Simulation summary

crystal, symmetry, system, theory, remark, Ti–Ti distance for the most elongated Ti–Ti neighbor pair under 17.5% shear strain [Å], Ti–Ti distance for the most elongated Ti–Ti neighbor pair under 21% shear strain [Å]
Ti, P6_3/mmc, "sheared along [2-1-10] on (0001), cell otherwise free to relax", r²SCAN, "in r2SCAN the structure is unstable, or nearly so, even before it's strained", 3.122, 3.184